First-principles data

OH-covered a-InGaZnO4 with 6.9 OH nm⁻², reaction O-H* + O-Sn(NMe2)3* → (O)2Sn(NMe2)2* + HNMe2 (later ligand exchange; following O-H* + Sn(NMe2)4 → O-Sn(NMe2)3* + HNMe2; the grafted Sn is bonded to two O of the surface), 1.16 nm² cell; rev-vdW-DF2//r2SCAN+rVV10 (remark: r2SCAN+rVV10 missed its lab check on barriers; one patch of a glass that a learned potential made); forward activation energy 0.59 eV
amorphous In-Ga-Zn oxide (In:Ga:Zn = 1:1:2), In atom (neighbours O at 2.12, 2.15, 2.17, 2.22, 2.39 and 2.54 Å; nearest metal Zn at 2.87 Å; 4.62 Å from the defect) at an O vacancy (charge +1; the missing O was bonded to 1 In and 2 Zn; nearest metals Zn at 2.0 Å, Zn at 2.3 Å, In at 2.3 Å, Ga at 3.3 Å and Ga at 3.5 Å); r2SCAN (remark: a learned potential made the glass; it may ionize in a larger cell; this form is never the stable one in HSE06); s contribution to the local spin moment in the PAW sphere 0.007 electrons; p component of the local spin magnetization in the PAW sphere 0.001 electrons; spin-up minus spin-down d occupation in the atom's PAW sphere 0.001 electrons
(0001)-oriented beta-Si3N4 with surface concentrations of 6.0 NH2/nm2 and 6.0 NH/nm2, reaction N-H* + SiH3(NMe2) → N-SiH3* + HNMe2 (first ligand exchange), 1.50 nm² cell; transition-state theory on HSE06-D3(BJ)//r2SCAN+rVV10 with a CCSD(T) cluster correction (remark: r2SCAN+rVV10 missed its lab check on barriers); log10 of the number of barrier crossings per second per free site from the gas at 1 Torr and 100 °C -10.6; log10 of the number of barrier crossings per second per free site from the gas at 1 Torr and 200 °C -8.3; log10 of the number of barrier crossings per second per free site from the gas at 1 Torr and 300 °C -6.8; log10 of the number of barrier crossings per second per free site from the gas at 1 Torr and 400 °C -5.7; log10 surface reaction rate constant (s⁻¹, from the adsorbed state, 100 °C) -3.9; log10 surface reaction rate constant (s⁻¹, from the adsorbed state, 200 °C) -0.6
reactant complex of the gas-phase oxidative addition Rh(EtCp) + SiH2Cl2 → Rh(SiH2Cl)(EtCp)Cl, triplet; ωB97M-V//ωB97X-D3(BJ) (remark: not checked against measurements); 298 K enthalpy referenced to the isolated reactants -127.7 kJ/mol
Sc solute at the (10-11)[1-210] symmetrical tilt grain boundary in hcp Ru, one solute atom per 0.66 nm²; r2SCAN (remark: only its sign was checked against measurements); Rice-Wang embrittlement energy per solute atom, signed negative for embrittlers and positive for cohesion enhancers, solute at its lowest-energy site on either fracture surface -1.25 eV; change in work of separation per area, solute in the most favourable surface site on either side of the fracture -0.30 J/m²
a shorted capacitor of tetragonal (P4mm) BaTiO3 (001) between IrO2-ended SrIrO3(001) electrodes, 17 cation planes thick, ending in BaO, cubic perovskite SrIrO3 strained to fit the film, abrupt single-domain model; TASK on r2SCAN+rVV10 geometries (remark: the same calculation in r2SCAN+rVV10 missed its lab check; a band edge is near the Fermi level in r2SCAN+rVV10, so carriers may spill into the film; includes any change in the interface's bonding); change in electron Schottky barrier height on polarization reversal (P away from minus toward the electrode) 0.89 eV
amorphous Ga-Zn-O with Ga:Zn = 5:1, Ga atom (bonded to 4 O; 2.47 Å from the defect) at an O vacancy holding two H (charge +2; as one H on metal and a hydroxyl; the missing O was bonded to 3 Ga; nearest metals Ga at 1.8 Å, Ga at 1.9 Å, Ga at 2.2 Å, Ga at 3.4 Å and Ga at 3.7 Å); LAK on r2SCAN geometries (remark: such values missed their lab check; a learned potential made the glass); ⁷¹Ga quadrupolar coupling constant C_Q -18.8 MHz
amorphous SiOCN (hydrogen content 11 at.%, cell composition Si40O40N18C10H14), one H2O molecule, at one cell's bottleneck, centred 3.09 Å from the nearest atom of the undisturbed glass, closest contact H to O 2.18 Å; r2SCAN on r2SCAN+rVV10 geometries (remark: not checked against measurements; the glass is a bond-switching model; for the intact gas, which may also react with the glass; the top is approximate, as no saddle converged); permeation energy barrier ΔE_perm (top of the easiest pathway through the glass, with the free gas as zero) -0.32 eV; diffusion energy barrier ΔE_diff (top of the easiest pathway through the glass, with the lowest-energy site as zero) 0.30 eV
clean NiAl(110) surface, O atom (bonded to C, and to Al of the surface) of intact adsorbed COS, coverage 1.08 per nm²; r2SCAN on r2SCAN+rVV10 geometries (remark: at best metastable, as a reacted form is lower); O Bader charge (ground state) -1.32 e; atoms-in-molecules (AIM) charge on O with the core vacancy present and its charge counted -0.83 e; number of electrons gained by the adsorbate on core-hole formation from Bader analysis, which overestimates the charge transfer 0.76
Mo3Si (Pm-3n), free-standing [100] nanowire (d = 0.48 nm), 6 atoms per repeat, as Mo4Si2; r2SCAN; N_broken/N_bulk for bonds no longer than 3.28 Å in the ideal cut 55 %; fraction of undercoordinated atoms in the ideal bulk-cut structure 100 %
Si, substitutional Bi dopant neighboring a substitutional C dopant (Bi_Si–C_Si), charge -1, atom: Si with 3 Si at 2.31 to 2.34 Å and 1 Bi at 2.65 Å, 2.7 Å from the defect; r2SCAN ΔSCF (remark: such values missed their lab check; one k-point can split like atoms by about 0.3 eV; the frozen core may make Si's shifts 10 to 20% too large); Si 2p core-level shift relative to the perfect crystal -0.51 eV; initial-state component of the silicon 2p XPS chemical shift, referenced to the defect-free host -0.34 eV; core-hole screening component of the silicon 2p XPS chemical shift vs. the defect-free crystal -0.17 eV
α-Al2O3 (R-3c), aluminum–oxygen divacancy (v_Al–v_O), in its lowest form at each charge; HSE06 (remark: the supercell may bias an open shell's anisotropy; not checked against measurements); strain derivative of the defect formation energy, dE_f/dε, for biaxial tension in the (001) plane, q = +1, E_F at the VBM -24 meV/%; dE_f/dε for uniaxial stress ∥ [100] (ε > 0 in tension, q = +1, E_F = E_VBM, min. over orientations) -43 meV/%; max. dE_f/dε over orientations (uniaxial stress ∥ [100], tensile ε > 0, q = +1, E_F = E_VBM) 21 meV/%
exchange reaction WCl6(g) + AlH(CH3)2(g) → WHCl5(g) + Al(CH3)2Cl(g); ωB97M-V//ωB97X-D3(BJ) (remark: not checked against measurements); reaction enthalpy ΔH_r (298 K) -105.3 kJ/mol; ΔG of reaction at 100 °C and 1 bar -117.7 kJ/mol; ΔG of reaction at 200 °C and 1 bar -121.0 kJ/mol; ΔG of reaction at 300 °C and 1 bar -124.3 kJ/mol; ΔG of reaction at 400 °C and 1 bar -127.5 kJ/mol
Mo(110) with 5.4 Cl/nm² on the terrace, etch step *MoO2Cl + *Cl → MoO2Cl2(g) (the Mo is an adatom, and takes Cl from the terrace), 1.12 nm² cell; r2SCAN+rVV10; molybdenum-chlorine distance in the transition-state geometry, for the bond that forms 2.77 Å; r‡(Mo-Cl), shorter of two cleaved bonds 2.96 Å; Mo–Cl distance at the saddle point, longer of two bonds broken by the reaction 4.34 Å; lower bound on the magnitude of the transition-state imaginary frequency 74 cm-1
amorphous In-Ga-Zn oxide (In:Ga:Zn = 1:3:2), Ga atom (bonded to 5 O; 3.71 Å from the defect) at an O vacancy (charge 0; the missing O was bonded to 2 In, 1 Ga and 1 Zn; nearest metals In at 1.8 Å, In at 1.9 Å, Ga at 2.2 Å, Zn at 2.5 Å and Ga at 3.6 Å); r2SCAN (remark: such values missed their lab check; a learned potential made the glass); ⁷¹Ga quadrupolar coupling constant C_Q 16.4 MHz; asymmetry parameter of the nuclear quadrupole interaction 0.64
tetragonal (P42/nmc) phase of ZrO2 doped with Lu on 6.25% of cation sites, with 1.56% of the O sites vacant for charge compensation, clamped to the polar phase's (001) plane at -2% biaxial strain, in its own lowest orientation, one quasi-random Zr30Lu2O63 cell; r2SCAN (remark: the same calculation in r2SCAN+rVV10 missed its lab check); orientationally averaged static dielectric constant, clamped cell 37.5; out-of-plane static permittivity at fixed strain, fourfold axis in plane 49.4; lowest principal low-frequency permittivity at constant strain, electronic plus ionic 20.2; ε_2^S (static, ε_1^S ≤ ε_2^S ≤ ε_3^S, principal values) 42.1; maximum principal value of the clamped static dielectric tensor (constant strain) 50.3